SevenNet-l3i5 (machine-learned potential) predicts that Nb₅CuAl₄ in P4/mmm has a Hill shear modulus of 34.40 GPa, a VRH Young's modulus of 96.05 GPa, an elastic stiffness c11 of 175.4 GPa, an elastic stiffness c12 of 144.3 GPa, an elastic stiffness c13 of 135.6 GPa and an elastic stiffness c33 of 205.6 GPa.